Computed values

With phonons alone in PBEsol, at 300 K, we obtain for Ca2Pd2Cd (space group Immm) an electron mean free path at 300 K of 19.1 nm.

With phonons alone in PBEsol, at 300 K, we obtain for YRhH3 (space group Pm-3m) an electron mean free path at 300 K of 6.1 nm.

With phonons alone in PBEsol, at 300 K, we obtain for Al3 Cu1 Y2 (space group No. 156) an electron mean free path at 300 K of 7.0 nm.

With phonons alone in PBEsol, at 300 K, we obtain for Ca1 Ni2 P2 Sr1 (space group No. 194) an electron mean free path at 300 K of 8.3 nm.

With phonons alone in PBEsol, at 300 K, we obtain for Cu1 Rh1 Zr4 (space group No. 97) an electron mean free path at 300 K of 1.5 nm.

Calculations on As1 Pt1 Sr1 (space group No. 194) with phonons alone in PBEsol, at 300 K yield an electron mean free path at 300 K of 3.0 nm.

With phonons alone in PBEsol, at 300 K, we obtain for Al5 Li1 Ni1 (space group No. 123) an electron mean free path at 300 K of 12.8 nm.

Calculations on Ba1 Co1 Ge2 Ir1 (space group No. 119) with phonons alone in PBEsol, at 300 K yield an electron mean free path at 300 K of 12.6 nm.

With phonons alone in PBEsol, at 300 K, we obtain for Cu2 Ga1 Sr1 (space group No. 166) an electron mean free path at 300 K of 8.9 nm.

Calculations on CsCl-type MgRh (space group No. 221) with phonons alone in PBEsol, at 300 K yield an electron mean free path at 300 K of 16.0 nm.

With phonons alone in PBEsol, at 300 K, we obtain for Sb1 Si2 Te1 Ti2 (space group No. 99) an electron mean free path at 300 K of 11.1 nm.

Calculations on La1 Mg2 (space group No. 194) with phonons alone in PBEsol, at 300 K yield an electron mean free path at 300 K of 1.5 nm.

With phonons alone in PBEsol, at 300 K, we obtain for Al1 Ga2 Zr1 (space group No. 139) an electron mean free path at 300 K of 18.8 nm.

With phonons alone in PBEsol, at 300 K, we obtain for Al1 La1 Si1 (space group No. 194) an electron mean free path at 300 K of 14.5 nm.

Calculations on Hf2 Ir1 Re1 (space group No. 123) with phonons alone in PBEsol, at 300 K yield an electron mean free path at 300 K of 26.9 nm.

With phonons alone in PBEsol, at 300 K, we obtain for Y2SiI (space group R-3m) an electron mean free path at 300 K of 7.3 nm.

With phonons alone in PBEsol, at 300 K, we obtain for Ba1 Li1 Sn3 (space group No. 107) an electron mean free path at 300 K of 8.5 nm.

With phonons alone in PBEsol, at 300 K, we obtain for Cl2 P1 Sc2 (space group No. 164) an electron mean free path at 300 K of 10.2 nm.

With phonons alone in PBEsol, at 300 K, we obtain for antiperovskite Sc3InB (space group Pm-3m) an electron mean free path at 300 K of 2.3 nm.

Calculations on Si1 Tc1 Th1 (space group No. 129) with phonons alone in PBEsol, at 300 K yield an electron mean free path at 300 K of 3.5 nm.

With phonons alone in PBEsol, at 300 K, we obtain for Na2PdF (space group R-3m) an electron mean free path at 300 K of 18.5 nm.

Calculations on Sc2OsZn (space group Fm-3m) with phonons alone in PBEsol, at 300 K yield an electron mean free path at 300 K of 8.7 nm.

With phonons alone in r2SCAN, at 300 K, we obtain for B1 La1 Pt2 (space group No. 180) an electron mean free path at 300 K of 6.4 nm.

Calculations on Ca1 Co2 Si2 (space group No. 139) with phonons alone in PBEsol, at 300 K yield an electron mean free path at 300 K of 13.5 nm.

Calculations on B2 C2 Ti3 (space group No. 166) with phonons alone in PBEsol, at 300 K yield an electron mean free path at 300 K of 33.4 nm.

With phonons alone in PBEsol, at 300 K, we obtain for Cs1 H1 Sb2 Ti2 (space group No. 123) an electron mean free path at 300 K of 7.3 nm.

With phonons alone in PBEsol, at 300 K, we obtain for BaCoRuAs2 (space group I-4m2) an electron mean free path at 300 K of 5.4 nm.

With phonons alone in r2SCAN, at 300 K, we obtain for La3SnN (space group Pm-3m) an electron mean free path at 300 K of 3.5 nm.

Calculations on L10 NiZn with phonons alone in PBEsol, at 300 K yield an electron mean free path at 300 K of 27.9 nm.

Calculations on H4 Hf1 Mg1 (space group No. 166) with phonons alone in PBEsol, at 300 K yield an electron mean free path at 300 K of 13.1 nm.

With phonons alone in PBEsol, at 300 K, we obtain for UHf3C4 (space group I4/mmm) an electron mean free path at 300 K of 9.0 nm.

With phonons alone in PBEsol, at 300 K, we obtain for Li1 Mg1 Pt2 (space group No. 187) an electron mean free path at 300 K of 15.8 nm.